LiBaAuBiP [P4/nmm] by phonons alone in r2SCAN, at 300 K => electron MFP at room temperature from r²SCAN 7.9 nm
tetragonal Li2NiSn2 [I41/amd, No. 141] by phonons alone in r2SCAN, at 300 K => electron MFP at room temperature from r²SCAN 10.0 nm
BaSrCu2 [R3m] by phonons alone in r2SCAN, at 300 K => electron MFP at room temperature from r²SCAN 14.1 nm
cubic Ta2WOs [Fm-3m, No. 225] by phonons alone in r2SCAN, at 300 K => electron MFP at room temperature from r²SCAN 32.7 nm
orthorhombic Ho2Ni2BeB6 [Cmmm, No. 65] by phonons alone in r2SCAN, at 300 K => electron MFP at room temperature from r²SCAN 8.2 nm
LaThBeSi3 [Imm2] by phonons alone in r2SCAN, at 300 K => electron MFP at room temperature from r²SCAN 11.8 nm
CrB-type strontium monogermanide by phonons alone in r2SCAN, at 300 K => electron MFP at room temperature from r²SCAN 11.6 nm
BaSnH [Cmcm] by phonons alone in r2SCAN, at 300 K => electron MFP at room temperature from r²SCAN 5.1 nm